Calculated properties

[DFT-HSE06] rhombohedral perovskite lanthanum aluminium oxide, Bi substituting for Al, net magnetization 1 μB (q = +1), 0 μB (q = 0) (remark: one charge is never the lowest (negative U); such barriers missed their lab check, and real ones can be far lower): electron capture barrier Eb (classical, CCD, initial charge state q = +1) = 0.97 eV, electron capture barrier from Marcus theory (initial charge state +1) = 0.43 eV, classical thermal barrier for hole capture from the 1D configuration-coordinate model, starting charge state 0 = 0.79 eV, Marcus-theory energy barrier to hole capture, initial charge 0 = 0.54 eV
[PBE0-D3(BJ)//ωB97X-D3(BJ)] encounter complex for gas-phase conversion of W(CH₃)F₅ and Al(CH₃)₃ into W(CH₃)₂F₄ and Al(CH₃)₂F by ligand exchange, singlet (remark: not checked against measurements): ΔH_298 with respect to the isolated reactants = -27.1 kJ/mol
[harmonic transition-state theory on optB88-vdW//rev-vdW-DF2] the reaction HCOOH* → COOH* + H* on Rh(211) precovered with 1.7 (Cp) per nm², 1.78 nm² cell (remark: the same calculation in rev-vdW-DF2 missed its lab check on clean surfaces' barriers; the barrier may be too high, as the path starts above the reactants' lowest state; the layer rearranges into a higher form than its reference, and a lower one may exist; the search may have missed a lower arrangement of the layer; any barrier to entering the layer is left out; the saddle is mainly another motion than the bond's breaking): log10 of the reactive sticking coefficient at 300 °C, neglecting site blocking by the layer = -0.2
[DFT-r2SCAN] amorphous InGaZnO_x (In/Ga/Zn molar ratio 1/1/2), O atom (bonded to 1 In, 1 Ga and 1 Zn; 3.13 Å from the defect) at interstitial H (charge -1; as H on metal; nearest metals Zn at 1.6 Å, In at 1.9 Å, Ga at 2.5 Å, Ga at 3.0 Å and Ga at 3.4 Å) (remark: such values missed their lab check; a learned potential made the glass; usually not the lowest form at this charge; includes a lasting rearrangement of the glass): nuclear quadrupole coupling constant C_Q of ¹⁷O = 5.07 MHz, η (EFG) = 0.82
[r2SCAN ΔSCF on HSE06 geometries] (001) silicon with Hf₀.₅Zr₀.₅O₂ over an interlayer of SiO₂, Si atom (bonded to 3 O at 1.65 to 1.66 Å and 1 Si at 2.49 Å; 1.4 Å from the defect's centre; 2.8 Å into the amorphous SiO2 from the Si/SiO2 interface at the channel's lower face) at an O vacancy (charge 0; 1.7 Å into the amorphous SiO2 from the SiO2/Hf0.5Zr0.5O2 interface nearest the channel's lower face) in a stack (remark: atoms' shifts narrowly missed their lab check; one small model of the interface; a final state kept from drawing electrons into an empty level; the frozen core made Si's shifts 12% too large in test molecules): Si 2p chemical shift relative to the same atom in the absence of the defect = -0.73 eV
[TASK] interstitial hydrogen near the interface between amorphous HfO₂ and the underlying amorphous In₂O₃, 2.1 Å into the amorphous HfO2 from interface 1, bonded to 1 O at charge +1, bonded to 2 Hf + 1 In at charge -1 (remark: one site in one model; one charge is only metastable; not converged with the cell's size; its depth differs with its charge; the same calculation in HSE06 missed its lab check): ε(+1/-1) − E_VBM, a-In₂O₃ = 3.01 eV
[DFT-HSE06] AlN, complex of a Ca dopant on an Al site and a Li dopant on an Al site (Ca(Al)–Li(Al)), in its lowest form at each charge (remark: the pair may not be bound; its two charges lie on unlike sites or axes; not checked against measurements): ε(2-/3-) − Ev = 2.62 eV, linear pressure coefficient of ε(-2/-3) − E_VBM = 6 meV/GPa, pressure coefficient of EC − ε(-2/-3) = 38 meV/GPa
[binary-encounter-Bethe (BEB) theory on G0W0 levels//ωB97X-D3(BJ)] gaseous MoH(CO)4, name: tetracarbonylhydridomolybdenum (remark: not checked against measurements): total electron ionization cross section at 8 eV = 0.0342 Å², total electron ionization cross section at 10 eV = 0.830 Å², total electron ionization cross section at 12 eV = 1.75 Å², total electron ionization cross section at 15 eV = 3.14 Å², total electron ionization cross section at 20 eV = 6.65 Å², total electron ionization cross section at 30 eV = 12.3 Å²
[DFT-r2SCAN] Ca at the Σ3 (111)[1-10] symmetric tilt grain boundary in fcc Cu, one solute atom per 0.66 nm² (remark: this method missed its lab check): E_seg at the most favorable segregation site, relative to a substitutional site in bulk Cu (negative if bound) = 0.05 eV
[r2SCAN+rVV10] metal-ferroelectric-metal stack of (001)-oriented Pca2_1 Hf₀.₅Zr₀.₅O₂ and Si-terminated CoSi₂(001) at zero bias, 8 cation planes thick, ordered alloy, fluorite-type CoSi2 strained to fit the film, abrupt single-domain model, polarization counted from cubic fluorite, with 1/2 O removed and 1/2 N added for each outermost cation at its top interface, polarized toward the top interface (remark: not checked against measurements; the electrode is strained by up to 5.1%): electron barrier shift ΔΦe at the upper interface (nonstoichiometric minus stoichiometric) = 0.51 eV
[LAK on r2SCAN geometries] amorphous gallium zinc oxide with an atomic Ga:Zn ratio of 1:2, O atom (bonded to 1 Ga and 3 Zn; to 1 Ga and 2 Zn without the defect; 2.78 Å from the defect) at an O vacancy holding two H (charge 0; as two H on metals; the missing O was bonded to 1 Ga and 3 Zn; nearest metals Zn at 2.0 Å, Ga at 2.2 Å, Zn at 2.3 Å, Zn at 2.3 Å and Ga at 3.3 Å) (remark: such values missed their lab check; a learned potential made the glass; the sign means little, as η is near 1): nuclear quadrupole coupling constant C_Q of ¹⁷O = -2.89 MHz
[DFT-r2SCAN] h-BN, complex of an Al dopant on a B site and a C dopant on a B site (Al(B)–C(B)), at the measured lattice, charge -1 (remark: such values missed their lab check): initial-state shift in N 1s core-electron binding energy (ΔCEBE) from its perfect-crystal value, for a single atom 3.5 Å from the defect center = -1.45 eV, initial-state shift in N 1s core-electron binding energy (ΔCEBE) from its perfect-crystal value, for a single atom 3.7 Å from the defect center = -1.57 eV
[RPBE//r2SCAN+rVV10] bare monoclinic HfO2(-111), ligand transfer O* + Hacnac → O-H* + acnac* (acnac = 4-iminopent-2-en-2-olate), which hands acnac to a top Hf atom (originally bonded to 6 O), 1.31 nm² cell (remark: not checked against measurements; the barrier may be largely the molecule's release from another site): ΔE‡ relative to the adsorbed state = 0.52 eV, ΔETS (relative to the separated reactants) = 0.15 eV, activation barrier in the reverse direction = 0.31 eV
[HISS] diamond cubic Si in Fd-3m, Au on Si's site next to S on Si's site, net spin 2 μB at charge +1 and 1 μB at charge 0 (remark: the spin is unsure; from an extrapolated curve; such barriers missed their lab check, and real ones can be far lower): electron capture barrier Eb (classical, CCD, initial charge state q = +1) = 0.55 eV, classical thermal barrier for hole capture from the 1D configuration-coordinate model, starting charge state 0 = 0.34 eV
[DFT-r2SCAN] Ti substituting for Al at the coincidence interface of Al-terminated θ-CuAl2(001) with Ti(0001), one solute atom per 1.08 nm², matched at 3:15 surface cells, rotated by 15°, Ti strained by 0.1% and -3.6% (remark: not checked against measurements; an idealized interface, with no sites tried inside the Ti; the partner has distorted; the host has moments that may be an artifact; the interface was relaxed in a higher electronic state; the conductor would break within itself first; the fracture surfaces are metastable): E_seg^FS, substitutional solute from bulk CuAl₂ to the CuAl₂ fracture surface (negative = bound) = 0.08 eV
[LC-ωPBE-D3(BJ)/SMD//B3LYP-D4] aqueous In-As scission with HBr as the etching species (In(OH)₂(H₂O)-AsH₂ cluster for InAs), 3 further explicit waters, etchant at 1 mol/L, its parts already together, a path on which the metal first binds the new group (remark: this method missed its lab check; includes the metal's uptake of water; the metal may hold too few waters): first transition-state free energy referenced to the reactants at infinite separation (indium–bromine bond formation, 25 °C) = -34.5 kJ/mol, relative Gibbs energy of the post-reaction complex (25 °C, separated reactants as zero) = -28.7 kJ/mol